Calculated properties

Al-substituted CdTe (F-43m, 3.12% Al occupancy on the Cd site, 4.5×10²⁰ cm⁻³) (periodic array of neutral dopants, at the undoped r2SCAN+rVV10 lattice, no spin-orbit coupling) was studied in DFT-r2SCAN (remark: not checked against measurements), where its valence-band shift ΔEv relative to the undoped crystal, aligned at the host cores equals -0.059 eV, its spectral weight retained by the valence band edge equals 97 %, its projection of the VBM state onto Al equals 0.1 %, its host-core-aligned shift of the conduction band minimum (CBM) with doping equals -0.080 eV, its spectral weight retained by the conduction band edge equals 98 % and its fraction of the conduction band edge state on aluminum equals 2.3 %.
a single Ag adatom on bare rutile TiO2(110) (unreacted with the surface) was studied in DFT-PBEsol (remark: the same calculation in r2SCAN+rVV10 missed its lab check; depends on the slab's thickness), where its adatom binding energy Eb, free-atom reference (positive = bound) equals 0.94 eV.
Within rev-vdW-DF2, Al(CH3)2Cl adsorbed on Rh(100) (remark: this method missed its lab check; some starts fell apart, so it may be short-lived) is found to have a surface binding energy of the adsorbate, Eb (negative if bound) of -2.24 eV and a ΔE_form (ref. Al(s), CH4(g), HCl(g), H2(g)) of -2.09 eV.
Within transition-state theory on rev-vdW-DF2//r2SCAN+rVV10, the reaction OH* + MeOH → OMe* + H2O (surface group's replacement) on amorphous InGaZnO4 with 6.9 OH per nm² (1.16 nm² cell) (remark: not checked against measurements; one patch of a glass that a learned potential made; the barrier may be largely the molecule's release from another site; the products lie above the transition state) is found to have a log10 of the reaction rate per free site (s⁻¹) from the gas phase at 1 Torr and 100 °C of 3.2, a log10 of the reaction rate per free site (s⁻¹) from the gas phase at 1 Torr and 200 °C of 2.5, a log10 of the reaction rate per free site (s⁻¹) from the gas phase at 1 Torr and 300 °C of 2.0, a log10 of the reaction rate per free site (s⁻¹) from the gas phase at 1 Torr and 400 °C of 1.7, a log_10 k(100 °C) for barrier crossing by the adsorbed reactant (k in s⁻¹) of 3.5 and a log_10 k(200 °C) for barrier crossing by the adsorbed reactant (k in s⁻¹) of 5.2.
Within DFT-PBEsol, tungsten as a solute on the (0001) face of hexagonal Ru (ruthenium metal) in #194 (unreconstructed, with the A step (close-packed, with a square microfacet), on the vicinal (01-19) surface with terraces 10.5 Å wide on average, between A and B steps in turn, one W per 8.1 Å of step, with W as an adatom on the terrace, in an fcc hollow) is found to have an atomic magnetic moment of tungsten of 0.0 Bohr magnetons.
Within HSE06 on r2SCAN geometries, an O atom (bonded to 3 In at 2.07 to 2.14 Å) in amorphous ternary oxide containing indium and zinc in a mole ratio of 1 to 1 (defect-free, quenched sample 6) (remark: such values missed their lab check; a learned potential made the glass) is found to have an electric quadrupole coupling constant C_Q of the O-17 nucleus of 5.43 MHz.
Within RPBE//rev-vdW-DF2, SiH2I2* dissociation to SiHI2* + H* on the (110) face of Si-terminated Mo3Si carrying 3.7 PF3 per nm² (1.35 nm² cell) (remark: the layer rearranges into a higher form than its reference, and a lower one may exist; the saddle is mainly another motion than the bond's breaking; the reactant is unbound in this method, so this means little; the top lies below the separated reactants or products) is found to have an Ea from the adsorbed reactant of -0.01 eV.
The band of the antisymmetric C-H stretch of CH3 bonded to N (the higher in wavenumber of 2 such; 6 modes per cell) at the reacting site after the step Hf(NEtMe)4 → Hf(NEtMe)3* + NEtMe* on bare Ge(100), with buckled dimers (p(2×2)) (1.3 nm² cell) was studied in r2SCAN+rVV10 (remark: the product may have lower forms), where its average length of the stretching bonds equals 1.094 Å and its bond-parallel Cartesian force constant k∥ between the two bonded atoms equals 29.3 eV/Å².
Within DFT-HSE06, Ga on Hf's site near the interface of amorphous HfO2 on amorphous InGaZnO4 (1.7 Å into the amorphous HfO2 from interface 2, at a site bonded to 6 O) (remark: one site in one model) is found to have a total spin magnetisation in charge state 0 of 1 Bohr magnetons, a shortest interatomic distance from the Ga atom to a bonded neighbour, O, charge state 0 of 1.858 Å, an IAO atomic charge of Ga for the defect in charge state 0 of 1.03 e and a largest local magnetic moment by Hirshfeld analysis, on O, charge state 0 of 0.52 Bohr magnetons.
The (Y_{Hf}–La_{Hf}) defect complex in ordered Hf0.5Zr0.5O2 in #7 (polar orthorhombic phase, Hf and Zr in alternate (001) planes, charge -1, spin 1/2, about C1 symmetry, nucleus: O with 1 Zr at 2.07 Å, 1 O at 2.13 Å, 1 Y at 2.22 Å and 1 La at 2.29 Å, with the most spin) was studied in r2SCAN on HSE06 geometries (remark: this charge is never the stable one; in a test radical the isotropic part was over 25% off the all-electron value), where its isotropic ¹⁷O HFCC equals -81.5 MHz and its anisotropic ¹⁷O hyperfine coupling constant b (A∥ = a + 2b) equals -82.6 MHz.
the reaction MoO2(acac)2* → MoO2(acac)* + acac* on Mo(110) precovered with 11.4 Si per nm² (1.75 nm² cell, acac: acetylacetonate) was studied in optB88-vdW//rev-vdW-DF2 (remark: the same calculation in rev-vdW-DF2 missed its lab check on clean surfaces' barriers; the barrier may be too high, as the path starts above the reactants' lowest state; DFT didn't follow the whole path; it binds differently on the clean surface), where its change in apparent activation energy relative to the clean surface, both measured from the gas phase equals 3.62 eV.
Within RPBE on rescaled r2SCAN geometries, He_{i} in cubic CoSi (cobalt monosilicide) in #198 (under 1 bar of He, if no compound forms) (remark: not checked against measurements) is found to have a log10 of the equilibrium concentration of dissolved He in atoms per host atom at 100 °C of -85.3, a log10 of the equilibrium concentration of dissolved He in atoms per host atom at 400 °C of -50.0 and a log10 of the equilibrium concentration of dissolved He in atoms per host atom at 800 °C of -33.6.
Within PBEsol on r2SCAN+rVV10 geometries, a shorted capacitor of tetragonal (P4mm) KNbO3 (001) between Au(001) electrodes (16 cation planes thick, ending in NbO2 below and KO above, fcc Au strained to fit the film, abrupt single-domain model, polarized toward the top interface) (remark: not checked against measurements; sensitive to the k-mesh; a band edge is near the Fermi level in r2SCAN+rVV10, so carriers may spill into the film) is found to have an out-of-plane electric field Ez inside the film (negative if antiparallel to P) of 3.5 MV/cm.
The (N_{i}–Zr_{Hf}) defect complex in monoclinic hafnia in #14 (charge 0, spin 1/2, about C1 symmetry, nucleus: O with 3 Hf at 2.04 to 2.15 Å, 2.51 Å from the atom with the most spin) was studied in DFT-HSE06 (remark: this charge is never the stable one), where its isotropic ¹⁷O HFCC equals -14.7 MHz, its anisotropic ¹⁷O hyperfine coupling constant b (A∥ = a + 2b) equals -8.73 MHz, its ¹⁷O quadrupole coupling constant equals 0.91 MHz, its EFG asymmetry parameter η equals 0.89, its Voronoi spin population of the atom equals 0.049 electrons and its s-orbital spin population in the atom's PAW sphere equals 0.002 electrons.
the reaction Ir(MeCp)(chd)* → Ir(cyclo[CH2CHCHCHCHCH])(MeCp)* + H* on Ir(211) precovered with 7.7 NH per nm² (1.82 nm² cell, chd: 1,3-cyclohexadiene) was studied in r2SCAN+rVV10//rev-vdW-DF2 (remark: the same calculation in rev-vdW-DF2 missed its lab check on clean surfaces' barriers; an adsorbate's ring lies on the surface, and has nearly left its metal; the barrier may be far too high, as the path may not begin at the reactant's lowest pose; the barrier may be too low, as DFT didn't follow the whole path; DFT didn't follow the whole path), where its Ea from the adsorbed reactant equals 1.80 eV.
the gas-phase ligand exchange Pt(acac)2 + SiH(CH3)3 → PtH(acac) + Si(CH3)3(OC(CH3)(CHC(CH3)(O))) (acac: acetylacetonate) was studied in ωB97M-V//ωB97X-D3(BJ) (remark: not checked against measurements), where its singlet TS enthalpy at 298 K with respect to the isolated reactants (step 2 of 2) equals 48.9 kJ mol⁻¹.
An In atom (bonded to 6 O; 2.85 Å from the defect) at interstitial H (charge -1; as H on metal; nearest metals In at 1.9 Å, In at 2.0 Å, Zn at 2.8 Å, In at 2.9 Å and Zn at 3.1 Å) in amorphous ternary oxide containing indium and zinc in a mole ratio of 1 to 2 was studied in DFT-r2SCAN (remark: not checked against measurements; a learned potential made the glass; usually not the lowest form at this charge; without the cell's charged background, about 0.2 eV higher per unit of positive charge; with the core hole its sign may differ), where its initial-state In 1s core-level shift (CLS) from the mean In binding energy in the defect-free film equals 0.27 eV and its initial-state indium 1s core-electron binding energy minus that of the same atom without the defect equals -0.20 eV.
Within RPBE on rescaled r2SCAN geometries, P_{i} in orthorhombic NiSi (nickel monosilicide) in #62 (most stable site, P taken from PH3 with release of H2) (remark: not checked against measurements; the lowest interstitial has a host atom off its site, which may take a high barrier to reach; in the undisturbed crystal it would dissolve less, bind to vacancies much more strongly and perhaps move faster) is found to have a heat of solution without zero-point correction of 2.68 eV and an energy of solution corrected for zero-point vibrations using r2SCAN frequencies of 2.51 eV.
Within RPBE, cubic PtAl2 (platinum dialuminide) in #225 (fluorite-type structure, under a constant hydrostatic pressure of 4 GPa, in tension along [100], other stresses relaxed, stress and strain counted from the hydrostatic state) (remark: past the first instability in r2SCAN) is found to have a Cauchy stress at 40% tensile strain of 32.0 GPa, a Cauchy stress at 42.5% tensile strain of 33.4 GPa, a Cauchy stress at 45% tensile strain of 34.6 GPa, a Cauchy stress at 47.5% tensile strain of 35.5 GPa, a Cauchy stress at 50% tensile strain of 36.2 GPa and a Cauchy stress at 52.5% tensile strain of 36.6 GPa.
Within rev-vdW-DF2, loss of one H atom from adsorbed CH2C(CH)CH2 to the surface, forming CH2C(C)CH2* and H*, on Al-terminated Ni2Al3(10-11) (remark: not checked against measurements) is found to have a reaction energy at infinite separation of the adsorbed species of 0.19 eV.
Within r2SCAN+rVV10, a reconstructed hydroxylated tetragonal SrTiO3(001), SrO-terminated, with OH bridging two Sr and lattice OH, after replacing 5.0 OH per nm² by Cl (1.21 nm² cell) (remark: a rebuilt layer, which a real surface needn't reach) is found to have a number of severed backbonds in the slab cell of 5.
The (Be_{i}–Mg_{Ga}) defect complex in wurtzite gallium(III) nitride (charge +1, Cs symmetry, local vibrational mode: the 6th highest of 8, in a phonon gap) was studied in DFT-r2SCAN (remark: its lab check passed, but had no case like this), where its ω_harm equals 469 1/cm.
The (Ga_{Si}–Be_{Si}) defect complex in 4H-silicon carbide in #186 (4H polytype, charge 0, spin 1/2, on the hexagonal site of Si and the hexagonal site of Si, about C1 symmetry, nucleus: C with 4 Si at 1.87 to 1.91 Å, 3.06 Å from the atom with the most spin) was studied in DFT-HSE06 (remark: not fully relaxed; probably depends on the cell's size), where its carbon-13 contact hyperfine coupling equals 7.95 MHz, its dipolar ¹³C hyperfine coupling constant T (A∥ = a_iso + 2T) equals 6.91 MHz, its Voronoi spin population of the atom equals 0.063 electrons, its s-orbital spin population in the atom's PAW sphere equals 0.002 electrons and its integrated p spin density inside the atomic PAW sphere equals 0.039 electrons.
Within DFT-r2SCAN, an O vacancy near the SiO2/Si(001) interface (model 3) (2.0 Å into the amorphous SiO2 from interface 1, total charge +1, reaction: among the atoms of Si-H-Si, a step that breaks Si-H and forms Si-Si and O-H) (remark: one path at one site in one model; the products have a lower arrangement; not checked against measurements) is found to have a reaction energy of 1.05 eV.
An O atom (bonded to 2 In and 2 Zn; 2.91 Å from the defect) at an O vacancy holding two H (charge +2; as one H on metal and a hydroxyl; the missing O was bonded to 2 In, 1 Ga and 1 Zn; nearest metals In at 2.2 Å, Zn at 2.2 Å, In at 2.3 Å, Ga at 2.3 Å and In at 3.4 Å) in a-InGaZnO (In:Ga:Zn = 5:1:3) was studied in DFT-r2SCAN (remark: such values missed their lab check; a learned potential made the glass), where its electric quadrupole coupling constant C_Q of the O-17 nucleus equals -2.26 MHz and its EFG asymmetry parameter η equals 0.52.
The (C_{N}–C_{B}) defect complex in hexagonal boron nitride (at the measured lattice, charge +1, spin 1/2, about C2v symmetry, nucleus: N with 3 B at 1.43 to 1.46 Å, 2.57 Å from the atom with the most spin, mean of 2 alike) was studied in DFT-HSE06, where its integrated p spin density inside the atomic PAW sphere equals 0.019 electrons.
Within optB86b-vdW, a bilayer of BiTeBr (Te-Bi-Br from the bottom) in AbC BcA stacking (sites lettered from the bottom, anions in capitals) (remark: not checked against measurements; sensitive to the choice of valence shells) is found to have a relative energy with respect to AbC AbC stacking of 9.33 meV per unit cell and an interlayer separation measured between the facing planes of atoms of 3.130 Å.
B_{As} in cubic ordered In0.25Al0.75As in #215 (an ordered alloy) was studied in G₀W₀@r2SCAN + r2SCAN relaxation energies (remark: not converged with the cell's size; not checked against measurements), where its ε(-/2-) − Ev equals 0.84 eV.
Within DD-PBE0 on HSE06 geometries, Cl_{Si} in c-silicon (charge 0, spin 1/2, about C1 symmetry, nucleus: Si with 4 Si at 2.35 to 2.36 Å, 6.81 Å from the atom with the most spin) (remark: may be spin-contaminated) is found to have a Voronoi spin population of the atom of -0.021 electrons.
Within r2SCAN+rVV10//rev-vdW-DF2, the surface reaction MoCl4* + SiH3* ⟶ MoCl3* + SiH3Cl* on the Si-terminated Mo5Si3(110) slab (remark: this method puts whole depositions too far uphill; a bond is so stretched that an adsorbate may be little more than its pieces) is found to have a reaction energy at infinite separation of the adsorbed species of -0.57 eV.
Within harmonic transition-state theory on r2SCAN+rVV10//rev-vdW-DF2, H elimination from adsorbed SiH4 to adsorbed SiH3 on Si-terminated PtSi(011) (lattice axes b < a < c) carrying 17.7 Pt/nm² (1.58 nm² cell) (remark: the same calculation in rev-vdW-DF2 missed its lab check on clean surfaces' barriers; the saddle has no imaginary mode on a rigid slab) is found to have a log10 of the reaction probability per gas-surface collision at 300 °C of -0.2.
Os diffusing by the vacancy mechanism in orthorhombic Ni2Si (dinickel silicide) in #62 (on Ni's site, paired with a vacancy of Ni, axes b < a < c) was studied in DFT-r2SCAN (remark: this method missed its lab check), where its activation energy of diffusion at a fixed vacancy concentration equals 1.57 eV.